Calculated properties

r2SCAN run on an O vacancy with added NH near the interface of amorphous Al2O3 on amorphous In3GaZn2O8, 0.4 Å into the amorphous Al2O3 from interface 1 (remark: one site in one model; shallow levels aren't counted) finished: stable charge q between the valence and conduction band edges of a-In3GaZn2O8 = 0.00 e
r2SCAN run on near-interface oxygen vacancy in a-HfO2/a-In3GaZn2O8, 2.1 Å from interface 2 in a-HfO2, coordinated by 4 Hf (remark: one site in one model; shallow levels aren't counted; a lower structure may be missing) finished: stable charge q between the valence and conduction band edges of a-In3GaZn2O8 = 2 e